Computed values

N-site-doped GaN (P63mc, [Si]/([Si]+[N]) = 6.25%, N_Si = 2.7×10²¹ cm⁻³), periodic neutral impurities, r2SCAN lattice of the undoped host, spin-orbit coupling neglected by r²SCAN (remark: not checked against measurements; the valence band edge is ill-defined) → calculated mean energy of the second-lowest majority-spin impurity band in the gap (above the valence band edge) 1.21 eV, calculated bottom of the second-lowest majority-spin impurity band in the gap (above the valence band edge) 0.64 eV, calculated top of the second-lowest majority-spin impurity band in the gap (above the valence band edge) 1.76 eV, filling of the second-lowest majority-spin impurity band in the gap 80 %, share on Si of the second-lowest majority-spin impurity band in the gap 25 %, weight of the second-lowest majority-spin in-gap impurity band on the atoms neighboring Si 32 %
4H-SiC (P63mc) with Bi on 6.25% of the C sites (3.0×10²¹ cm⁻³), periodic array of neutral dopants, site beside 4 Si (hexagonal), at the undoped r2SCAN lattice, site symmetry 3m, no spin-orbit coupling by HSE06 on r2SCAN geometries (remark: not checked against measurements; another form is close in energy, and other methods may prefer it; the valence band edge is ill-defined) → calculated mean energy of the second-lowest majority-spin impurity band in the gap (above the valence band edge) 1.25 eV, calculated bottom of the second-lowest majority-spin impurity band in the gap (above the valence band edge) 0.29 eV, calculated top of the second-lowest majority-spin impurity band in the gap (above the valence band edge) 2.37 eV, filling of the second-lowest majority-spin impurity band in the gap 89 %, share on Bi of the second-lowest majority-spin impurity band in the gap 28 %, weight of the second-lowest majority-spin in-gap impurity band on the atoms neighboring Bi 26 %
zinc-blende SiC (3C, F-43m) with 6.25% Al substitution on the C sublattice (3.0×10²¹ dopants/cm³), periodic neutral impurities, r2SCAN lattice of the undoped host, spin-orbit coupling neglected by r²SCAN (remark: not checked against measurements; its carriers are neither clearly free nor bound; the valence band edge is ill-defined) → calculated mean energy of the second-lowest majority-spin impurity band in the gap (above the valence band edge) 1.05 eV, calculated bottom of the second-lowest majority-spin impurity band in the gap (above the valence band edge) 0.69 eV, calculated top of the second-lowest majority-spin impurity band in the gap (above the valence band edge) 1.39 eV, filling of the second-lowest majority-spin impurity band in the gap 97 %, share on Al of the second-lowest majority-spin impurity band in the gap 20 %, weight of the second-lowest majority-spin in-gap impurity band on the atoms neighboring Al 29 %
zinc-blende SiC (3C, F-43m) with 3.12% Al substitution on the C sublattice (1.5×10²¹ dopants/cm³), periodic neutral impurities, r2SCAN lattice of the undoped host, spin-orbit coupling neglected by TASK on r2SCAN geometries (remark: not checked against measurements; the valence band edge is ill-defined) → calculated mean energy of the second-lowest majority-spin impurity band in the gap (above the valence band edge) 1.10 eV, calculated bottom of the second-lowest majority-spin impurity band in the gap (above the valence band edge) 0.99 eV, calculated top of the second-lowest majority-spin impurity band in the gap (above the valence band edge) 1.27 eV, filling of the second-lowest majority-spin impurity band in the gap 100 %, share on Al of the second-lowest majority-spin impurity band in the gap 19 %, weight of the second-lowest majority-spin in-gap impurity band on the atoms neighboring Al 28 %